a-B–C–N (29 at.% B, 65 at.% C and 6 at.% N, 2.743 g/cc) by r²SCAN+rVV10 (remark: a learned potential made the glass; this method failed its lab check; its conductivities tend to be low) => Allen–Feldman thermal conductivity κAF at T = 100 K 0.458 W/mK, Allen–Feldman thermal conductivity κAF at T = 150 K 0.873 W/mK, Allen–Feldman thermal conductivity κAF at T = 200 K 1.29 W/mK, Allen–Feldman thermal conductivity κAF at T = 250 K 1.67 W/mK, Allen–Feldman thermal conductivity κAF at T = 400 K 2.46 W/mK, Allen–Feldman thermal conductivity κAF at T = 500 K 2.76 W/mK